Simulation summary

At the PBEsol level, AuCuIn2Sn4 in P-3m1 shows a computed E_g of 0.00 eV.
At the PBE+U level, FeNi2O6Te in R3 (+2% biaxial strain in the (0001) plane) (remark: not the ground state) shows a computed E_g of 0.00 eV.
According to PBE+D3(BJ), antimony sulphoiodide (SbSI) in P2_1/m (-1% uniaxial strain along [100]) has a largest I–ligand distance in the first coordination shell of 3.370 Å and an average strain perpendicular to the loading direction of 0.252 %.
At the MACE-MPA-0 (machine-learned potential) level, ordered Sn0.125Si0.875 in P2_1/m (-1.6% uniaxial strain along [001]) shows an E_strain of 2.222 meV atom⁻¹ and an applied uniaxial stress (σ > 0 for tension) of -2.014 GPa.